Ta2AlB6 in R-3m
functional: PET-OMAD-S (machine-learned potential)
remark: doubtful: the cell and its end members may not have kept one structure
ΔE_mix vs. P6/mmm AlB2 and P6/mmm TaB2: -2.455 meV/atom